Simulation summary

crystal; symmetry; system; method; remark; result; expt.
ZrTiSeS2O3; -; sheet; DFT-LDA; -; conduction band minimum below the vacuum level 4.80 eV; -
AuCu intermetallic; -; film with its surfaces parallel to the (110) planes, film thickness ~10 Å; DFT (PBEsol); doubtful; near-Fermi-level density of states (DOS, window half-width ≈ 0.2 eV) 0.368 states/eV per atom; -
LaPd2Si2; I4/mmm; (100) surface, 8.6 Å film; DFT (PBE); -; surface energy σ 1.31 J m⁻²; -
potassium sodium magnesium arsenide KNaMg2As2; Pmm2; arsenic-site sulfur (S(As)) (site 2 of 2), biaxial ε∥ = -1.5% on (100), doping level 1/8; DFT (PBEsol); -; "cell parameter a 4.387 Å; unit cell dimension b 4.513 Å; c 7.353 Å; mean distance between the dopant and its 4 nearest neighbours 2.573 Å; ΔV_atom/V_atom 0.608 %"; -
In4AlP3As2; Cm; neutral In-on-As antisite (site 2 of 2), 30-atom cell; DFT (PBEsol); doubtful: the moment doesn't fit the electron count, so bands are partly filled on this k-mesh; "cell spin magnetic moment 0.667 μ_B; largest local magnetic moment (spin contribution) 0.057 μ_B"; -
SrLa intermetallic; P-6m2; (11-20)-oriented surface, slab thickness = 11.6 Å; DFT (PBEsol); -; surface energy σ 0.60 J m⁻²; -
VTaC2; P4/mmm; -; PET-OMat-S (machine-learned potential); -; elastic stiffness c44 157.7 GPa; -
RuCuAl4 intermetallic; I422; (100)-oriented surface, slab thickness = 8.9 Å; PET-MAD-S 1.6 (machine-learned potential); -; surface energy σ 2.00 J m⁻²; -
Si2SnGe; P-4m2; -; BLYP; -; "maximum zone-centre phonon frequency ω_max of the modelled cell 358.0 1/cm; ΔE_mix vs. F-43m SiGe and F-43m SiSn 35.55 meV atom⁻¹"; -
CeLaAl2Si2; Imm2; -; DFT (PBEsol); doubtful: it includes the strain energy of another functional's geometry; heat of formation -0.62 eV per atom; -
WTeMo2O12; P4; -; DFT (r2SCAN); doubtful: it includes the strain energy of another functional's geometry; heat of formation -1.84 eV per atom; -
TaWS3Te; P3m1; -; optB88-vdW; -; near-Fermi-level density of states (DOS, window half-width ≈ 0.4 eV) 0.379 states/eV per atom; -
In2SeS; P6_3mc; -; PBE+D3(BJ); -; CBM effective mass 0.11 m0; -
titanium bromide TiBr3; P-1; free-standing 2D crystal, 1L nanosheet; PBE+D3(BJ); doubtful; "near-Fermi-level density of states (DOS, window half-width ≈ 0.2 eV) 0.426 states/eV per atom; spin polarization near EF 99.95 %"; -
magnesium zinc oxide MgZnO2; R-3m; (11-20)-oriented surface, slab thickness = 7.6 Å; PBE+D3(BJ); -; conduction band minimum below the vacuum level 3.88 eV; -
ScBi2SbTe6; Cm; sheet, 1 layer; WC; doubtful; E_vac − E_VBM 4.85 eV; -
BiSbSeTe2; -; free-standing 2D crystal; r²SCAN+rVV10; -; heat of formation -0.22 eV per atom; -
3R-CaSi2; R-3m; (11-20)-oriented surface, slab thickness = 3.8 Å; DFT (r2SCAN); -; "nearest-neighbor distance averaged over all atoms 2.475 Å; film thickness (nucleus to nucleus) 1.991 Å; minimum interatomic distance 2.241 Å"; -
AlIn2GaAs3P; Cm; -; PET-OMat-S+D3(BJ) (machine-learned potential); -; cell volume per atom 24.8 Å³ per atom; -
niobium tungsten selenide NbW3Se8; Pmm2; -; DFT (PBEsol); -; near-Fermi-level density of states (DOS, window half-width ≈ 0.4 eV) 0.293 states/eV per atom; -
bismuth aluminum sulfide BiAlS3; P3m1; free-standing 2D crystal, 3 monolayers; r²SCAN+D4; doubtful; E_vac − E_VBM 3.39 eV; -
Co; Fd-3m; (111)-oriented surface, slab thickness = 13.2 Å; DFT (PBEsol); -; E_vac − EF 5.14 eV; Co (P63/mmc): work function = 5 eV (approximate mid-value of reported values)
potassium molybdenum sulfide KMo3S3; P6_3/m; (0001)-oriented surface, slab thickness = 4.4 Å; PET-OMAD-S (machine-learned potential); -; surface energy σ 0.94 J m⁻²; -
Heusler LuCu2In; Fm-3m; (110) surface, 4.6 Å film; DFT (PBE); -; surface energy σ 1.18 J m⁻²; -
barium strontium zirconium oxide BaSr3Zr2O8; Amm2; -; DFT (PBEsol); doubtful; CBM effective mass 0.52 m0; -
tungsten molybdenum silicide WMo2Si6; C222; -; DFT-LDA; -; "cell parameter a 4.564 Å; unit cell dimension b 7.899 Å; c 6.556 Å; calculated density 7.647 g/cm³; nearest-neighbor distance averaged over all atoms 2.544 Å; minimum interatomic distance 2.535 Å"; -
α-LiBi; -; -; DFT (r2SCAN); -; "near-Fermi-level density of states (DOS, window half-width ≈ 0.2 eV) 0.310 states/eV per atom; mean carrier speed at the Fermi energy 13.92 10⁵ m/s"; -
orthorhombic ZnGeN2; Pna2_1; (010)-oriented surface, slab thickness = 6.5 Å; PET-MAD-S 1.6+D3(BJ) (machine-learned potential); -; surface energy σ 2.06 J m⁻²; -
CsCl-type TiZn; -; (110)-oriented surface, slab thickness = 13.2 Å; DFT (PBE); doubtful: it includes the strain energy of another functional's geometry; surface energy σ 1.83 J m⁻²; -
AlIn2B3N6; Cm; -; DFT (PBEsol); -; CBM effective mass 0.31 m0; -
titanium molybdenum nitride TiMoN; I4_1md; (110)-oriented surface, slab thickness = 4.4 Å; DFT (r2SCAN); -; near-Fermi-level density of states (DOS, window half-width ≈ 0.2 eV) 0.940 states/eV per atom; -
t-Se; -; -; PBE0; -; "calculated largest energy gap near the Fermi level 1.836 eV; calculated HOMO-LUMO gap 1.836 eV"; band gap = 1.8 eV (0 K)